HSE06 gives Sc2TaNbN4O2 [Pm, no. 6] a formation energy of -1.90 eV/atom.

MS-PBEl predicts that Ba2SrFeO6 [Fm-3m, no. 225] has a formation energy of -2.04 eV/atom.

HSE06 predicts that Sn2Re2STe7 [P3m1, no. 156] (remark: doubtful: it includes the strain energy of another functional's geometry) has a formation energy of 0.11 eV/atom.

r2SCAN predicts that CdGa4Sb4S [R3m] has a formation energy of -0.33 eV/atom.

LAK gives Ga4PAsSb2 [I-42m, no. 121] (remark: doubtful: it includes the strain energy of another functional's geometry) a formation energy of -0.34 eV/atom.

TPSS gives WAu3 [Pmmn] (remark: doubtful: it includes the strain energy of another functional's geometry) a formation energy of 0.50 eV/atom.

r²SCAN+D3(BJ) predicts that HfSeTe [P21/m, no. 11] has a formation energy of -1.27 eV/atom.

LDA predicts that NaSeO4 [P-1, no. 2] (remark: doubtful: it includes the strain energy of another functional's geometry) has a formation energy of -1.14 eV/atom.

SCAN predicts that LuCo [R-3m, no. 166] (remark: doubtful: it includes the strain energy of another functional's geometry) has a formation energy of 0.22 eV/atom.

r2SCAN predicts that GdCoGe3 [Cmmm] has a formation energy of -0.49 eV/atom.

HSE06 gives Mo3VS8 [P63/mmc, no. 194] (remark: doubtful: it includes the strain energy of another functional's geometry) a formation energy of -0.93 eV/atom.

WC predicts that AgFeS2 (silver iron sulfide) [P63/mmc, no. 194] (remark: doubtful: it includes the strain energy of another functional's geometry) has a formation energy of -0.32 eV/atom.